Computed values

compound  space group  theory  result
InZn$_{4}$Pd$_{5}$  P4/mmm  DFT (r2SCAN)  average Bader volume of Pd 17.0 Å^3; average Bader volume of Zn 11.2 Å^3; average Bader volume of In 16.1 Å^3
Ni$_{3}$BrCl$_{7}$  Cm  r2SCAN+U+rVV10  shortest Ni–Cl distance 2.26 Å; shortest Ni–Br distance 2.52 Å